Calculated properties

Calculations on TaMo3Se7Cl [Cm] (large pair separation) with PET-MAD-S 1.6 (machine-learned potential) (remark: doubtful: it includes the strain energy of another functional's geometry) yield a pair interaction energy (negative = attractive) of -0.893 eV.

Calculations on TaNi3 [P63/mmc] with LDA (VWN) yield a N(E) within ~0.2 eV of E_F of 0.510 states/eV per atom.

Calculations on the (110) surface of PtAg2Cu3 [Pmmm] (8.8 Å film) with r²SCAN yield a calculated energy band gap of 0.00 eV.

Calculations on tin incorporated on the copper sublattice (SnCu) in anti-ReO3 Cu3N (1 out of 24) with r²SCAN yield a unit-cell parameter a of 3.802 Å, a mean dopant-site bond length (CN = 2) of 2.680 Å and a relative change in volume per atom of 1.004 %.

Calculations on neutral interstitial hafnium (Hf_i) in Hf2CSn [R-3m] (28-atom supercell) with MS-PBEl yield a N(E) within ~0.4 eV of E_F of 0.446 states/eV per atom.

Calculations on the (10-10) surface of Pd6Ge2As [P-62m] (5.9 Å film) with r²SCAN yield a nearest-neighbor distance averaged over all atoms of 2.497 Å, a geometric slab thickness excluding atomic radii of 4.280 Å and a smallest interatomic separation of 2.479 Å.

Calculations on a (110) slab of Mg3ZnIn [C2/m] (slab thickness = 8.1 Å) with PBEsol yield a workfunction of 3.54 eV.

Calculations on Mg substituting for Li in Li2VGeO5 [P4/nmm] (25% Mg) with PBEsol yield a total spin magnetic moment of the cell of 3 μ_B and a largest atomic spin magnetic moment of 1.066 μ_B.

With PBEsol, we obtain for AlGa3Ti2O10 [Cm] an energy of mixing ΔE_mix (reference states: Al2TiO5 and Ga2TiO5, both in space group Cmcm) of 3.284 meV atom⁻¹.

Calculations on a neutral vacancy on the gallium sublattice (VGa) (site 7 of 8) in Ga8Te4SeS3 [Pm] (32-atom supercell) with HSE06+D3(BJ) (remark: doubtful) yield a calculated largest energy gap near the Fermi level of 0.901 eV.

Calculations on AuSnAs [C2] with MACE-MPA-0 (machine-learned potential) yield an enthalpy of formation of -0.08 eV per atom.

With r²SCAN, we obtain for Al substituting for Pt in CoPtNi2 [P4mm] (1 in 8) an energy of substitution of -1.58 eV.

With r²SCAN+rVV10, we obtain for CdOsF6 [R-3] (remark: doubtful: the run may have ended in a false, metastable or unconverged electronic or spin state) a N(E) within ~0.4 eV of E_F of 0.371 states/eV per atom and a spin polarization P close to the Fermi level of -100 %.

With r²SCAN+rVV10, we obtain for a (100) slab of CaRuSn [P4/nmm] (slab thickness = 13.5 Å) a N(E) within ~0.2 eV of E_F of 0.523 states/eV per atom.

With SCAN, we obtain for Ge2As2Te5 [P-3m1] a calculated largest energy gap near the Fermi level of 0.283 eV and a calculated HOMO-LUMO energy gap ΔE_HL of 0.283 eV.

Calculations on a neutral Ru-on-Sc antisite (next to 4 Ir and 4 Ru) in Sc3Ru2Ir [P4/mmm] (24-atom cell, from the pure elements) with r²SCAN (remark: doubtful) yield an E_form of 2.37 eV.

Calculations on silicon incorporated on the arsenic sublattice (SiAs) in Ga4N2PAs [Amm2] (1 out of 6) with PBEsol+D3 (remark: doubtful: it includes the strain energy of another functional's geometry) yield an energy of substitution of 1.14 eV.

Calculations on Sc4RhNi2 [R-3m] with LDA yield a N(E) within ~0.4 eV of E_F of 0.752 states/eV per atom.

Calculations on sulfur incorporated on the nitrogen sublattice (SN) (site 1 of 4) in Hf4ZrCN4 [I4mm] (1 out of 20) with r²SCAN+D3(BJ)-ATM yield a N(E) within ~0.4 eV of E_F of 0.260 states/eV per atom.

Calculations on SrPdSi2Ge [C2] with PBEsol yield a volume per atom of 18.8 Å³/atom.

Calculations on neutral antisite manganese on the phosphorus sublattice (MnP) in Ag3MnP2O8 [P-1] (42-atom supercell) with PBEsol yield a total spin magnetic moment of the cell of 14 μ_B and a largest atomic spin magnetic moment of 3.341 μ_B.

Calculations on Na2SO3 [P-3] with r²SCAN0 yield a calculated largest energy gap near the Fermi level of 7.475 eV and a calculated HOMO-LUMO energy gap ΔE_HL of 7.475 eV.

With HSE06+D3, we obtain for AlB3N2P2 [Cm] a strong optical absorption onset E_onset at 10 μm⁻¹ of 3.237 eV, a reflectivity R(λ = 589 nm) of 19.44 %, an optical constant n at 589 nm of 2.577, a k at 589 nm of 0.000, an optical constant n at 193 nm of 2.609 and a k at 193 nm of 1.184.

With PBEsol, we obtain for a (100) film of Cs3Rb2I5 (about 8 Å thick ({211} on the underlying cubic axes), with K for the outermost Cs) a calculated energy band gap of 2.85 eV.

Calculations on a (001) slab of EuH2 [Pnma] (slab thickness = 3.5 Å) with r²SCAN yield a largest atomic spin magnetic moment of 6.536 μ_B.

Calculations on a (311) slab of L12 NbIr3 (slab thickness = 5.9 Å) with HSE06 (remark: doubtful: it includes the strain energy of another functional's geometry) yield a surface energy σ of 3.71 J m⁻².

With r²SCAN, we obtain for a (11-20) slab of BaLa3 [R-3m] (slab thickness = 11.2 Å) a N(E) within ~0.2 eV of E_F of 1.656 states/eV per atom.

With PET-OMAD-S (machine-learned potential), we obtain for hafnium incorporated on the zirconium sublattice (HfZr) in Zr2IrNi3Si4 [P-4m2] (1 out of 8) an energy of substitution of 0.35 eV.

With PBEsol, we obtain for cadmium on a lattice site (CdW) in W [Im-3m] (1 out of 32) a N(E) within ~0.4 eV of E_F of 0.470 states/eV per atom.

Calculations on the (110) surface of FeCoNi3 [I4mm] (6.9 Å film) with HSE06 yield a calculated energy band gap of 0.00 eV.

With optB88-vdW, we obtain for HfPt2S6 [R-3] a m_h* (harmonic average over directions) of 1.093 m_e.

With r²SCAN, we obtain for manganese incorporated on the indium sublattice (MnIn) in InBi [P4/nmm] (1 out of 16) (remark: doubtful) a N(E) within ~0.4 eV of E_F of 0.358 states/eV per atom.